Computed values

When the band of the antisymmetric deformation of CH3 bonded to C (2 modes per cell) at the reacting site after the step Si-H* + Hf(NEtMe)4 → Si-NEtMe* + HfH(NEtMe)3 on dimerized Si(100) slab (2×1 reconstruction, one terminal H per dimer atom) (simulation cell of 1.2 nm²) is calculated with r2SCAN+rVV10 (remark: the product may have lower forms), the share of the assigned vibration in the band is 74 %.
When the band of the skeletal bend at CH bonded to two C and Hf (mixed with the bend of CH bonded to two C and Hf; 2 modes per cell) at the reacting site after the step N-H* + Hf(MeCp)2Me(OMe) → N-Hf(MeCp)2(OMe)* + CH4 on β-Si<sub>3</sub>N<sub>4</sub>(0001) with 6.0 NH<sub>2</sub>/nm² and 6.0 NH/nm² (simulation cell of 1.5 nm²) is calculated with r2SCAN+rVV10 (remark: the product may have lower forms), the share of the assigned vibration in the band is 48 %.
When the band of the rock of CH2 bonded to C and N (mixed with the rock of CH3 bonded to C; rock of CH3 bonded to N; the higher in wavenumber of 2 such; 2 modes per cell) at the reacting site after the step O-H* + Hf(NEtMe)4 → O-Hf(NEtMe)3* + HNEtMe on Ge(100)-(2×1) with coadsorbed OH and H (one pair per dimer, all OH along one edge of the dimer row) (simulation cell of 1.3 nm²) is calculated with r2SCAN+rVV10 (remark: the product may have lower forms), the share of the assigned vibration in the band is 31 %.
We ran r2SCAN+rVV10 on the band of the rock of CH3 bonded to N (mixed with the antisymmetric Si-O stretch of O bonded to two Si; the 3rd highest in wavenumber of 6 such; 6 modes per cell) at the reacting site after the step O-H* + SiMe2(NMe2)2 → O-SiMe(NMe2)2* + CH4 on amorphous SiO<sub>2</sub> slab bearing 4.1 OH per square nanometer of surface (simulation cell of 1.5 nm²) (remark: one small patch, and a learned potential made the glass; the product may have lower forms) and found that its share of the assigned vibration in the band is 75 %.
We ran r2SCAN+rVV10 on the band of the wag of SiH2 bonded to Si (mixed with the wag of H bonded to two Si; one mode per cell) at the reacting site after the step Si2H6(g) → Si2H5* + H* (at the two atoms of one dimer (bare Si and bare Si)) on clean Si0.75Ge0.25(001)-2×1 (simulation cell of 2.4 nm²) (remark: the product may have lower forms) and found that its share of the assigned vibration in the band is 48 %.
We ran r2SCAN+rVV10 on the band of the bend of OH bonded to Hf (mixed with the bend of OH bonded to two Al; one mode per cell) at the reacting site after the step O-HfCl3* + H2O → O-HfCl2(OH)* + HCl (earlier: HfCl4 binds at O-H and loses Cl as HCl) on surface-hydroxylated α-Al<sub>2</sub>O<sub>3</sub>(0001) with bridge-bonded OH at an areal density of 15.3 nm⁻² (simulation cell of 1.4 nm²) (remark: the product may have lower forms; less sure, as it couples to atoms that were held) and found that its share of the assigned vibration in the band is 53 %.
When the band of the bend of NH bonded to Al and Si (mixed with the Al-N stretch of NH bonded to Al and Si; symmetric Si-C stretch of CH3 bonded to Si; the lower in wavenumber of 2 such; one mode per cell) at the reacting site after the step N-H* + SiMe3(NMe2) → N-SiMe3* + HNMe2 on NH<sub>2</sub>/H-terminated AlN(10-10) (one NH<sub>2</sub> on each surface Al, one H on each surface N) (simulation cell of 0.9 nm²) is calculated with r2SCAN+rVV10 (remark: the product may have lower forms; less sure, as it couples to atoms that were held), the share of the assigned vibration in the band is 26 %.
When the band of the Hf-O stretch of OH bonded to Hf (mixed with the motion of the slab's own bonds; torsion of OH bonded to Hf; one mode per cell) at the reacting site before the step O-H* + HfCl4 → O-HfCl3* + HCl on hydroxylated m-HfO<sub>2</sub>(-111) with 2.3 terminal and 2.3 bridging OH groups per nm² (simulation cell of 1.3 nm²) is calculated with r2SCAN+rVV10 (remark: less sure, as it couples to atoms that were held), the share of the assigned vibration in the band is 43 %.
We ran r2SCAN+rVV10 on the band of the umbrella of CH3 bonded to N (mixed with the antisymmetric deformation of CH3 bonded to N; 2 modes per cell) at the reacting site before the step NMe2* + H* → HNMe2 (earlier: HNMe2 dissociates at a bond to H) on clean (0001) surface of ruthenium (simulation cell of 1.0 nm²) and found that its share of the assigned vibration in the band is 77 %.